Calculated properties

With r2SCAN with the RPA's correction, we obtain for WMo2C3 [P-62m] a RPA-corrected mean E_vac for a set of vacancies of 4.24 eV.
With r2SCAN with the RPA's correction, we obtain for ScPt5Ge [P4/mmm] a RPA-corrected mean E_vac for a set of vacancies of 2.01 eV.
Calculations on cubic Pt3Al with r2SCAN with the RPA's correction yield a RPA-corrected mean E_vac for a set of vacancies of 1.66 eV.
Calculations on TaPt2 [Immm] with r2SCAN with the RPA's correction yield a RPA-corrected mean E_vac for a set of vacancies of 2.31 eV.